DFT results

According to an optimally tuned hybrid (PBE-based), GaN3Y2 (C2/c) has a SR exact-exchange weight from optimal tuning of 16.3 % and a quadratic spread of the Wannier function used to tune the functional of 2.29 Å².
According to an optimally tuned hybrid (PBE-based), Sr4SeS3 (C2/m) has a SR exact-exchange weight from optimal tuning of 36.4 % and a quadratic spread of the Wannier function used to tune the functional of 2.27 Å².
At the an optimally tuned hybrid (PBE-based) level, CdP4Si2Zn (I-4) shows a SR exact-exchange weight from optimal tuning of 23.0 % and a quadratic spread of the Wannier function used to tune the functional of 3.07 Å².
At the an optimally tuned hybrid (PBE-based) level, Ga2GeN4Zn (Pmn21) shows a SR exact-exchange weight from optimal tuning of 21.9 % and a quadratic spread of the Wannier function used to tune the functional of 1.56 Å².
At the an optimally tuned hybrid (PBE-based) level, Ag2HgSe4Si (I-42m) shows a SR exact-exchange weight from optimal tuning of 30.7 % and a quadratic spread of the Wannier function used to tune the functional of 2.36 Å².
According to an optimally tuned hybrid (PBE-based), Cu2MgSe3SiTe (Cm) has a SR exact-exchange weight from optimal tuning of 27.5 % and a quadratic spread of the Wannier function used to tune the functional of 0.71 Å².
According to an optimally tuned hybrid (PBE-based), Ag2AlBS4 (I-4) has a SR exact-exchange weight from optimal tuning of 29.3 % and a quadratic spread of the Wannier function used to tune the functional of 2.14 Å².
According to an optimally tuned hybrid (PBE-based), HgBeSe2 (I-42d) has a SR exact-exchange weight from optimal tuning of 30.0 % and a quadratic spread of the Wannier function used to tune the functional of 3.62 Å².